Computed values

## Nb3Te2Se4 in P3m1
r2SCAN+rVV10 results
mean Bader basin volume V_Bader of Nb: 14.6 Å3
mean Bader basin volume V_Bader of Te: 33.0 Å3
mean Bader basin volume V_Bader of Se: 28.5 Å3

## Hf2RhPt in Pmc2_1
r²SCAN results
mean Bader basin volume V_Bader of Hf: 13.5 Å3
mean Bader basin volume V_Bader of Rh: 21.9 Å3
mean Bader basin volume V_Bader of Pt: 23.9 Å3

## La8Ru2Rh3 in C2/m
r²SCAN results
mean Bader basin volume V_Bader of La: 29.5 Å3
mean Bader basin volume V_Bader of Ru: 32.2 Å3
mean Bader basin volume V_Bader of Rh: 30.1 Å3

## Sc2CrFe3 in P63/mmc
r²SCAN results
mean Bader basin volume V_Bader of Sc: 11.2 Å3
mean Bader basin volume V_Bader of Cr: 15.9 Å3
mean Bader basin volume V_Bader of Fe: 17.3 Å3

## La4As3Te in Pmmm
r2SCAN+rVV10 results
mean Bader basin volume V_Bader of La: 23.4 Å3
mean Bader basin volume V_Bader of As: 36.6 Å3
mean Bader basin volume V_Bader of Te: 40.3 Å3

## K2Hg2NiBr8 in P-1
r2SCAN+U+rVV10 results
mean Bader basin volume V_Bader of K: 21.6 Å3
mean Bader basin volume V_Bader of Hg: 24.0 Å3
mean Bader basin volume V_Bader of Ni: 13.1 Å3
mean Bader basin volume V_Bader of Br: 35.6 Å3

## Pd5AuIn6 in Cmmm
r²SCAN results
mean Bader basin volume V_Bader of Pd: 18.7 Å3
mean Bader basin volume V_Bader of Au: 21.6 Å3
mean Bader basin volume V_Bader of In: 16.5 Å3

## MgPtZn2 in Pnma
r²SCAN results
mean Bader basin volume V_Bader of Mg: 6.7 Å3
mean Bader basin volume V_Bader of Pt: 28.3 Å3
mean Bader basin volume V_Bader of Zn: 16.2 Å3

## NaFeV2O7 in C2
r2SCAN+U results
mean Bader basin volume V_Bader of Na: 8.5 Å3
mean Bader basin volume V_Bader of Fe: 7.7 Å3
mean Bader basin volume V_Bader of V: 7.4 Å3
mean Bader basin volume V_Bader of O: 15.6 Å3

## La3CuO in Pnma
r²SCAN results
mean Bader basin volume V_Bader of La: 26.7 Å3
mean Bader basin volume V_Bader of Cu: 28.5 Å3
mean Bader basin volume V_Bader of O: 13.5 Å3

## Cu3AgAl2 in C2/c
r²SCAN results
mean Bader basin volume V_Bader of Cu: 14.2 Å3
mean Bader basin volume V_Bader of Ag: 19.6 Å3
mean Bader basin volume V_Bader of Al: 9.0 Å3

## Nd3Tl in Pm-3m
r²SCAN results
mean Bader basin volume V_Bader of Nd: 27.7 Å3
mean Bader basin volume V_Bader of Tl: 41.1 Å3

## Tl3GaBr6 in Cmc2_1
r2SCAN+rVV10 results
mean Bader basin volume V_Bader of Tl: 33.7 Å3
mean Bader basin volume V_Bader of Ga: 12.7 Å3
mean Bader basin volume V_Bader of Br: 40.0 Å3

## BaMo2(P2O7)2 in C2/c
r2SCAN+U results
mean Bader basin volume V_Bader of Ba: 24.7 Å3
mean Bader basin volume V_Bader of Mo: 12.8 Å3
mean Bader basin volume V_Bader of P: 2.8 Å3
mean Bader basin volume V_Bader of O: 15.5 Å3

## CuUI6 in C2
r2SCAN+U+rVV10 results
mean Bader basin volume V_Bader of Cu: 15.7 Å3
mean Bader basin volume V_Bader of U: 20.4 Å3
mean Bader basin volume V_Bader of I: 46.0 Å3

## La2YRh in Cmcm
r²SCAN results
mean Bader basin volume V_Bader of La: 31.0 Å3
mean Bader basin volume V_Bader of Y: 25.7 Å3
mean Bader basin volume V_Bader of Rh: 32.4 Å3

## Pt2AuZn6 in Immm
r²SCAN results
mean Bader basin volume V_Bader of Pt: 23.5 Å3
mean Bader basin volume V_Bader of Au: 24.2 Å3
mean Bader basin volume V_Bader of Zn: 13.9 Å3

## Mg6GaBi in Amm2
r²SCAN results
mean Bader basin volume V_Bader of Mg: 11.2 Å3
mean Bader basin volume V_Bader of Ga: 42.9 Å3
mean Bader basin volume V_Bader of Bi: 49.7 Å3

## SmPtGe in Pmmn
r²SCAN results
mean Bader basin volume V_Bader of Sm: 17.6 Å3
mean Bader basin volume V_Bader of Pt: 24.5 Å3
mean Bader basin volume V_Bader of Ge: 18.4 Å3

## C30H30N2O16Y2 in P-1
r2SCAN+rVV10 results
mean Bader basin volume V_Bader of N: 11.4 Å3
mean Bader basin volume V_Bader of H: 5.6 Å3
mean Bader basin volume V_Bader of Y: 12.0 Å3
mean Bader basin volume V_Bader of C: 9.2 Å3
mean Bader basin volume V_Bader of O: 16.0 Å3

## BaInPbH in P3m1
r2SCAN+rVV10 results
mean Bader basin volume V_Bader of Ba: 29.1 Å3
mean Bader basin volume V_Bader of In: 27.4 Å3
mean Bader basin volume V_Bader of Pb: 41.0 Å3
mean Bader basin volume V_Bader of H: 10.6 Å3

## HfIr2Pt in P4/mmm
r²SCAN results
mean Bader basin volume V_Bader of Hf: 10.9 Å3
mean Bader basin volume V_Bader of Ir: 17.0 Å3
mean Bader basin volume V_Bader of Pt: 17.0 Å3

## CoPdAl2 in P4/mmm
r²SCAN results
mean Bader basin volume V_Bader of Co: 18.6 Å3
mean Bader basin volume V_Bader of Pd: 20.9 Å3
mean Bader basin volume V_Bader of Al: 5.9 Å3

## Sr2PtCu2 in Immm
r²SCAN results
mean Bader basin volume V_Bader of Sr: 19.8 Å3
mean Bader basin volume V_Bader of Pt: 31.6 Å3
mean Bader basin volume V_Bader of Cu: 20.4 Å3

## LaAu3Ge in Cm
r²SCAN results
mean Bader basin volume V_Bader of La: 22.3 Å3
mean Bader basin volume V_Bader of Au: 23.3 Å3
mean Bader basin volume V_Bader of Ge: 16.4 Å3

## Sc4PdZnGa2 in R-3m
r²SCAN results
mean Bader basin volume V_Bader of Sc: 11.8 Å3
mean Bader basin volume V_Bader of Pd: 26.4 Å3
mean Bader basin volume V_Bader of Zn: 22.6 Å3
mean Bader basin volume V_Bader of Ga: 25.7 Å3

## CsPb2TiCl8 in P-1
r2SCAN+U+rVV10 results
mean Bader basin volume V_Bader of Cs: 36.9 Å3
mean Bader basin volume V_Bader of Pb: 24.7 Å3
mean Bader basin volume V_Bader of Ti: 9.4 Å3
mean Bader basin volume V_Bader of Cl: 31.3 Å3

## Hf2Pd3Pt3 in Pmmm
r²SCAN results
mean Bader basin volume V_Bader of Hf: 11.8 Å3
mean Bader basin volume V_Bader of Pd: 16.0 Å3
mean Bader basin volume V_Bader of Pt: 18.6 Å3

## SrYCoO4 in Aem2
r2SCAN+U results
mean Bader basin volume V_Bader of Sr: 15.0 Å3
mean Bader basin volume V_Bader of Y: 12.7 Å3
mean Bader basin volume V_Bader of Co: 7.0 Å3
mean Bader basin volume V_Bader of O: 12.2 Å3

## Mg4ZnGa2 in R-3m
r²SCAN results
mean Bader basin volume V_Bader of Mg: 7.5 Å3
mean Bader basin volume V_Bader of Zn: 25.3 Å3
mean Bader basin volume V_Bader of Ga: 41.6 Å3

## Sr3Cu2Ga7 in R-3m
r²SCAN results
mean Bader basin volume V_Bader of Sr: 19.0 Å3
mean Bader basin volume V_Bader of Cu: 16.2 Å3
mean Bader basin volume V_Bader of Ga: 21.7 Å3

## VF4 in Pnnm
r2SCAN+U+rVV10 results
mean Bader basin volume V_Bader of V: 6.7 Å3
mean Bader basin volume V_Bader of F: 14.3 Å3